Crystal & Space group & Case & Theory & Remark & Result & experiment \\
\hline
Ta6W3Mo & P21/m & - & r²SCAN & - & bulk elastic modulus 241 GPa & - \\
Co$_{6}$Fe$_{5}$Ge & Immm & - & r²SCAN & - & E$_{form}$ -0.21 eV/atom & - \\
Sr$_{5}$Ge$_{2}$N$_{6}$ & C2/c & - & r2SCAN+rVV10 & - & rigidity modulus 37 GPa; E-modulus 97 GPa & - \\
bixbyite Dy$_{2}$O$_{3}$ & - & Ta atom occupying a Dy lattice site & the study of a defect in HSE06 (with r2SCAN's lattice and size correction) & 4f levels left out & donor level below the CBM (HSE06) 0.85 eV; HSE06 defect acceptor level above the VBM 5.11 eV; deepest defect level from the nearest band edge (HSE06) 0.92 eV & - \\
Hg$_{2}$Sb$_{2}$O$_{7}$ pyrochlore & - & - & r2SCAN+rVV10 & - & E$_{form}$ -1.25 eV/atom & - \\
Ga$_{5}$Ca & P6/mmm & (21$\bar{3}$1) face & r2SCAN+rVV10 & - & work function 4.02 eV & - \\
CuBiOSe & P4/nmm & - & HSE06 with spin-orbit coupling & - & calculated band-gap energy 0.76 eV & band gap = 0.82 eV (ZrSiCuAs type) \\
Hg7AuIn32Se24 & P1 & - & r2SCAN+rVV10 & - & E$_{form}$ -0.40 eV/atom & - \\
In$_{15}$CuTe$_{8}$S$_{16}$ & Cm & - & HSEsol & - & largest atomic magnetic moment 0.41 μ_B; J$_{s}$ 0.02 T & - \\
Ti2TaSi2 & P4/mbm & (221) surface & r²SCAN & - & work function 4.25 eV & - \\
La$_{2}$Ge$_{5}$ & Cmmm & - & r2SCAN+rVV10 & - & rigidity modulus 32 GPa; E-modulus 83 GPa & - \\
α-PbO2-type GeO$_{2}$ & Pbcn & - & PBEsol & - & density ρ 6.27 g/cm^3; energy relative to competing phases 33 meV atom⁻¹ & GeO2 (amorphous, vitreous): density = 3.637 g/cm³ (298 K) \\
ordered CdTe$_{0.25}$Se$_{0.75}$ & Pmm2 & (122) face & r2SCAN+rVV10 & - & E$_{surf}$ 0.44 J/m2 & - \\
Al$_{2}$Ca$_{5}$Sb$_{6}$ & Pbam & neutral vacancy on the Sb sublattice & r2SCAN+rVV10 & - & total magnetic moment change ΔM upon vacancy formation 1 μ_B & - \\
CsPb2I5 & I4/mcm & (101) surface & r2SCAN+rVV10 & - & E$_{surf}$ 0.22 J/m2 & - \\
Sr5Ga6O14 & P21/c & As on Ga's site & the study of a defect (r2SCAN, against HSE06's band edges) & - & formation energy of the defect with the Fermi level at mid-gap, under growth conditions that favour it 0.41 eV & - \\
AlTmSi & Cmcm & (111) face & r²SCAN & - & work function 4.30 eV & - \\
Pb2Sb2Te5 & P-3m1 & - & HSE06 & - & calculated minimum direct energy gap 0.69 eV; calculated band gap with SOC 0.14 eV & - \\
Al$_{8}$Ga$_{7}$Sb$_{17}$ & P1 & no spin & HSEsol & - & volume 29.0 Å^3/atom & - \\
ordered MgTe$_{0.5}$Se$_{0.5}$ & R3m & - & r²SCAN & - & r2SCAN high-frequency relative permittivity 4.67 & - \\
SnRhYb & P$\bar{6}$2m & - & r2SCAN+rVV10 & - & calculated band-gap energy 0.00 eV & - \\
CaSO4 & P6222 & - & r²SCAN & - & density ρ 2.56 g/cm^3; energy relative to competing phases 13 meV atom⁻¹; energy of cohesion 5.09 eV/atom & density = 2.58 g/cm³ (α-CaSO4 III (soluble anhydrite)); CaSO4 (Cmcm): cohesive energy = 2887.8 kJ/mol, or 4.9883 eV per atom (298.15 K, enthalpy of atomisation at 298 K) \\
Ti$_{16}$Bi$_{7}$LaO$_{44}$ & P1 & - & r2SCANh & - & volume 12.1 Å^3/atom & - \\
Cu2CdSnSeS3 & Cm & interstitial O & the study of a defect (r2SCAN, against HSE06's band edges) & - & formation energy of the defect with the Fermi level at mid-gap, under growth conditions that favour it 2.21 eV; energy to form the interstitial from its elemental reservoir at a mid-gap Fermi level -0.35 eV & - \\